pyrite-type copper disulfide / r²SCAN+rVV10 / ε″ (interband, 0.5 eV): 18 / ε″ (interband, 0.75 eV): 13 / ε″ (interband, 1 eV): 8.7 / ε″ (interband, 1.25 eV): 4.8 / ε″ (interband, 1.5 eV): 3.5 / ε″ (interband, 2 eV): 0.85
cubic CrMnRhGe (chromium manganese rhodium germanide) (F4̄3m) / DFT-r2SCAN / ε″ (interband, 3 eV): 18 / ε″ (interband, 5 eV): 11
tetragonal intermetallic Ta₅W₄Mn (P4/mmm) / DFT-r2SCAN / ε″ (interband, 3 eV): 18 / ε″ (interband, 5 eV): 21
tetragonal intermetallic Y₂CuAuAl₆ (P4mm) / DFT-r2SCAN / ε″ (interband, 0.5 eV): 30 / ε″ (interband, 0.75 eV): 49 / ε″ (interband, 1 eV): 29 / ε″ (interband, 1.25 eV): 32 / ε″ (interband, 1.5 eV): 32 / ε″ (interband, 2 eV): 27
Ir2In3 (P-3m1) / DFT-r2SCAN / ε″ (interband, 0.5 eV): 41 / ε″ (interband, 0.75 eV): 28 / ε″ (interband, 1 eV): 25 / ε″ (interband, 1.25 eV): 20 / ε″ (interband, 1.5 eV): 15 / ε″ (interband, 2 eV): 11
ScPt2B (P6222) / DFT-r2SCAN / ε″ (interband, 0.5 eV): 31 / ε″ (interband, 0.75 eV): 30 / ε″ (interband, 1 eV): 39 / ε″ (interband, 1.25 eV): 29 / ε″ (interband, 1.5 eV): 20 / ε″ (interband, 2 eV): 22
tetragonal Sr₂Ir₄GaSi₃ (strontium iridium gallium silicide) (P4̄m2) / DFT-r2SCAN / ε″ (interband, 3 eV): 11 / ε″ (interband, 5 eV): 5.2
trigonal InZrTe₂ (indium zirconium telluride) (P3̄m1) / r²SCAN+rVV10 / ε″ (interband, 3 eV): 9.0 / ε″ (interband, 5 eV): 9.8
orthorhombic intermetallic YPt₄ (Imma) / DFT-r2SCAN / ε″ (interband, 0.5 eV): 58 / ε″ (interband, 0.75 eV): 51 / ε″ (interband, 1 eV): 47 / ε″ (interband, 1.25 eV): 37 / ε″ (interband, 1.5 eV): 36 / ε″ (interband, 2 eV): 24
monoclinic intermetallic TiTaNb₄ (C2/m) / DFT-r2SCAN / ε″ (interband, 3 eV): 17 / ε″ (interband, 5 eV): 19
tetragonal intermetallic Fe₂ZnGa (P4/mmm) / DFT-r2SCAN / ε″ (interband, 0.5 eV): 31 / ε″ (interband, 0.75 eV): 22 / ε″ (interband, 1 eV): 29 / ε″ (interband, 1.25 eV): 27 / ε″ (interband, 1.5 eV): 18 / ε″ (interband, 2 eV): 19
CuAuZn3 (P21/m) / DFT-r2SCAN / ε″ (interband, 0.5 eV): 70 / ε″ (interband, 0.75 eV): 53 / ε″ (interband, 1 eV): 35 / ε″ (interband, 1.25 eV): 29 / ε″ (interband, 1.5 eV): 28 / ε″ (interband, 2 eV): 21
monoclinic ordered Hf₂.₅Zr₀.₅C₂ (C2/m) / DFT-r2SCAN / ε″ (interband, 0.5 eV): 43 / ε″ (interband, 0.75 eV): 33 / ε″ (interband, 1 eV): 29 / ε″ (interband, 1.25 eV): 22 / ε″ (interband, 1.5 eV): 19 / ε″ (interband, 2 eV): 14
Y3CuS (Pnma) / DFT-r2SCAN / ε″ (interband, 3 eV): 6.8 / ε″ (interband, 5 eV): 6.2
rhombohedral intermetallic Ca₂Pd₃Cu (R3̄m) / DFT-r2SCAN / ε″ (interband, 0.5 eV): 37 / ε″ (interband, 0.75 eV): 36 / ε″ (interband, 1 eV): 32 / ε″ (interband, 1.25 eV): 24 / ε″ (interband, 1.5 eV): 23 / ε″ (interband, 2 eV): 17
Pd8GeAs2 (C2/m) / DFT-r2SCAN / ε″ (interband, 0.5 eV): 54 / ε″ (interband, 0.75 eV): 38 / ε″ (interband, 1 eV): 34 / ε″ (interband, 1.25 eV): 26 / ε″ (interband, 1.5 eV): 23 / ε″ (interband, 2 eV): 18
pyrite-type silicon diarsenide (Pa3̄) / DFT-r2SCAN / ε″ (interband, 0.5 eV): 2.7 / ε″ (interband, 0.75 eV): 6.7 / ε″ (interband, 1 eV): 17 / ε″ (interband, 1.25 eV): 19 / ε″ (interband, 1.5 eV): 17 / ε″ (interband, 2 eV): 21
monoclinic intermetallic Mg₂Ag₈Au (C2/m) / DFT-r2SCAN / ε″ (interband, 3 eV): 4.7 / ε″ (interband, 5 eV): 3.5
rhombohedral Mg₄ScNb₃N₈ (magnesium scandium niobium nitride) (R3̄m) / DFT-r2SCAN / ε″ (interband, 3 eV): 9.2 / ε″ (interband, 5 eV): 4.0
rhombohedral Ta₂CTe₂ (R3̄m) / r²SCAN+rVV10 / ε″ (interband, 0.5 eV): 30 / ε″ (interband, 0.75 eV): 24 / ε″ (interband, 1 eV): 23 / ε″ (interband, 1.25 eV): 19 / ε″ (interband, 1.5 eV): 21 / ε″ (interband, 2 eV): 9.7
tetragonal intermetallic MgNiPt₂ (P4/mmm) / DFT-r2SCAN / ε″ (interband, 0.5 eV): 91 / ε″ (interband, 0.75 eV): 86 / ε″ (interband, 1 eV): 57 / ε″ (interband, 1.25 eV): 50 / ε″ (interband, 1.5 eV): 36 / ε″ (interband, 2 eV): 20
CeRuSi (P4/nmm) / DFT-r2SCAN / ε″ (interband, 0.5 eV): 26 / ε″ (interband, 0.75 eV): 37 / ε″ (interband, 1 eV): 27 / ε″ (interband, 1.25 eV): 25 / ε″ (interband, 1.5 eV): 21 / ε″ (interband, 2 eV): 17
orthorhombic intermetallic Mg₂Cu₂Au₃ (Cmmm) / DFT-r2SCAN / ε″ (interband, 3 eV): 5.6 / ε″ (interband, 5 eV): 4.3
tetragonal intermetallic Sr₂RhZn₄Ga₃ (P4̄m2) / DFT-r2SCAN / ε″ (interband, 3 eV): 10 / ε″ (interband, 5 eV): 6.0
rhombohedral silicon hexaboride (R3̄m) / DFT-r2SCAN / ε″ (interband, 3 eV): 2.3 / ε″ (interband, 5 eV): 4.9
La2Ag15In2 (R-3m) / DFT-r2SCAN / ε″ (interband, 0.5 eV): 131 / ε″ (interband, 0.75 eV): 79 / ε″ (interband, 1 eV): 39 / ε″ (interband, 1.25 eV): 23 / ε″ (interband, 1.5 eV): 16 / ε″ (interband, 2 eV): 10
tetragonal intermetallic Ba₄Mg₃Au (P4/mmm) / DFT-r2SCAN / ε″ (interband, 0.5 eV): 40 / ε″ (interband, 0.75 eV): 28 / ε″ (interband, 1 eV): 17 / ε″ (interband, 1.25 eV): 11 / ε″ (interband, 1.5 eV): 7.8 / ε″ (interband, 2 eV): 12
cubic intermetallic Sc₁₂Cu₆Ga (Im3̄) / DFT-r2SCAN / ε″ (interband, 0.5 eV): 55 / ε″ (interband, 0.75 eV): 63 / ε″ (interband, 1 eV): 44 / ε″ (interband, 1.25 eV): 33 / ε″ (interband, 1.5 eV): 26 / ε″ (interband, 2 eV): 17
monoclinic intermetallic La₂Pt₂Cu (C2/m) / DFT-r2SCAN / ε″ (interband, 0.5 eV): 74 / ε″ (interband, 0.75 eV): 45 / ε″ (interband, 1 eV): 31 / ε″ (interband, 1.25 eV): 25 / ε″ (interband, 1.5 eV): 21 / ε″ (interband, 2 eV): 14
tetragonal ordered Ba₀.₅Sr₀.₅La (P4mm) / DFT-r2SCAN / ε″ (interband, 3 eV): 4.7 / ε″ (interband, 5 eV): 1.9
VW6Mo (P4/mmm) / DFT-r2SCAN / ε″ (interband, 3 eV): 21 / ε″ (interband, 5 eV): 24
tetragonal intermetallic NiPt₄Zn₅ (P4/mmm) / DFT-r2SCAN / ε″ (interband, 0.5 eV): 31 / ε″ (interband, 0.75 eV): 23 / ε″ (interband, 1 eV): 18 / ε″ (interband, 1.25 eV): 16 / ε″ (interband, 1.5 eV): 17 / ε″ (interband, 2 eV): 15